compound & space group & case & theory & remark & result \\
\hline
antiperovskite Mn$_{3}$InC & Pm-3m, No. 221 & - & r2SCAN+rVV10 & - & D(E) averaged from about 0.2 eV below to about 0.2 eV above E$_{F}$ 0.416 states/eV per atom; spin polarisation near the Fermi level -51.32 %; max. atomic spin moment m$_{s}$ 3.399 μ_B \\
HfPdTe$_{4}$ & P2/m, No. 10 & - & rev-vdW-DF2 & - & D(E) averaged from about 0.2 eV below to about 0.2 eV above E$_{F}$ 0.499 states/eV per atom \\
rhombohedral antimony & - & (0001) plane strained biaxially by +2%, remaining dimensions unchanged & PBE & doubtful & D(E) averaged from about 0.2 eV below to about 0.2 eV above E$_{F}$ 0.074 states/eV per atom \\
Fe$_{4}$Co$_{3}$Pd & Im-3m, No. 229 & - & PBEsol & - & D(E) averaged from about 0.2 eV below to about 0.2 eV above E$_{F}$ 1.030 states/eV per atom; spin polarisation near the Fermi level -70.47 %; G$_{VRH}$ 49.77 GPa; modulus of elasticity (Hill average) 138.5 GPa; C$_{11}$ 221.7 GPa; C$_{12}$ 207.2 GPa \\
Sc2Ni2SnS & R3m & -1% biaxial strain in the (0001) plane & PBEsol & doubtful & D(E) averaged from about 0.2 eV below to about 0.2 eV above E$_{F}$ 0.142 states/eV per atom \\
TaNb$_{2}$P$_{3}$ & Immm, No. 71 & - & PBE & - & D(E) averaged from about 0.2 eV below to about 0.2 eV above E$_{F}$ 0.663 states/eV per atom \\
PdAl & R-3m & on the lattice of AuAl & PBEsol & - & D(E) averaged from about 0.2 eV below to about 0.2 eV above E$_{F}$ 0.369 states/eV per atom; ⟨v$_{F}$⟩ 8.183 10⁵ m/s; G$_{VRH}$ 28.49 GPa; modulus of elasticity (Hill average) 75.94 GPa; C$_{11}$ 90.39 GPa; C$_{12}$ 49.38 GPa \\
TaW$_{4}$ & C2/m, No. 12 & ε$_{biax}$ = +1.2% in the (001) plane & PBE & - & D(E) averaged from about 0.2 eV below to about 0.2 eV above E$_{F}$ 0.378 states/eV per atom; strain energy 6.677 meV per atom; mean in-plane normal stress in the tension-positive convention 5.317 GPa \\